First-principles data

compound, case, functional, remark, result
bare TiN(100), "reaction C8H17S* + H2 → OctSH + H* at a full inhibitor layer of 1-octanethiol (bound by OctSH → C8H17S* + ½ H2; 5.6 per nm²), 1.78 nm² cell", r2SCAN+rVV10, -, dTS(H–S) of the bond formed in the reaction 1.46 Å; transition-state distance of the cleaved H-H bond 1.25 Å; shorter of the two scissile sulfur–titanium bond distances at the transition state 2.66 Å; longer of the two scissile S–Ti bond lengths in the TS geometry 2.67 Å; lower bound on the saddle-point imaginary frequency 713 cm^-1; zero-point energy difference between the transition state and the separated reactants 0.07 eV
amorphous SiO2 with 4.1 OH/nm², "reaction O-H* + MoO2Cl2 → O-MoO2Cl* + HCl at a full inhibitor layer of benzoic acid (bound by PhCOOH + OH* → C7H5O2* + H2O; 3.4 per nm²), less one molecule per cell,, A = 1.45 nm², P = 10 Pa", transition-state theory on optB88-vdW//r2SCAN+rVV10, not checked against measurements; one patch of a glass that a learned potential made; the slab has a lower form; with estimated vibrations, Arrhenius Ea of the reaction from the adsorbed state at 400 °C 1.11 eV
clean W(110) surface, "dimethylbis(methylcyclopentadienyl)hafnium adsorbed on a full inhibitor layer of acetylacetone (enol) (bound by Hacac → C5H7O2* + ½ H2; 2.7 per nm²), slab cell with a surface area of 1.48 nm²", transition-state theory on rev-vdW-DF2//r2SCAN+rVV10, not checked against measurements; with estimated vibrations, log10 k_des (k_des in s⁻¹) for desorption of the intact molecule at 150 °C 12.7
clean Ru(0001) surface, "reaction SiH2(NEt2)2 → SiH(NEt2)2* + H* (SiH2(NEt2)2 = bis(diethylamino)silane) at a full inhibitor layer of butanethiol (bound by BuSH → C4H9S* + ½ H2; 5.7 per nm²), slab cell with a surface area of 1.57 nm²", r2SCAN+rVV10, "not checked against measurements; a surface atom is drawn up, over an unknown barrier; from a constrained structure, not a true saddle; the inhibitors move aside, over an unknown barrier", ETS relative to the separated reactants 5.34 eV; reaction barrier from the adsorbed state 5.94 eV
"hydroxylated monoclinic HfO2(-111), with 2.3 terminal OH and 2.3 bridging OH per nm²", "tricarbonyl(trimethylenemethane)ruthenium adsorbed, 1.31 nm² cell", transition-state theory on optB88-vdW//r2SCAN+rVV10, not checked against measurements, Arrhenius activation energy for molecular desorption (250 °C) 0.79 eV; log10 k_des (k_des in s⁻¹) for desorption of the intact molecule at 150 °C 8.4; log10 k_des (k_des in s⁻¹) for desorption of the intact molecule at 250 °C 10.2; log10 k_des (k_des in s⁻¹) for desorption of the intact molecule at 350 °C 11.4; log10 k_des (k_des in s⁻¹) for desorption of the intact molecule at 450 °C 12.2
clean Cu(110) surface, "reaction HfCl4 → HfCl3* + Cl* at a full inhibitor layer of aniline (bound by aniline → C6H6N* + ½ H2; 3.7 per nm²), slab cell with a surface area of 1.08 nm²", optB88-vdW//r2SCAN+rVV10, "not checked against measurements; from a constrained structure, not a true saddle; the inhibitors move aside, over an unknown barrier", "ETS relative to the separated reactants 0.30 eV; reaction barrier from the adsorbed state 0.97 eV; shift of the transition-state energy by the inhibitor, inhibited less uninhibited surface, each at its best site 1.51 eV"